First-principles data

* planar-constrained hexagonal h-ZnO with 16.7% of the cations replaced by Mn, fully relaxed, single Zn40Mn8O48 SQS: r2SCAN+rVV10 mean Bader charge on Zn atoms 1.30 e, mean Bader charge on Mn atoms 1.47 e, mean Bader charge on O atoms -1.33 e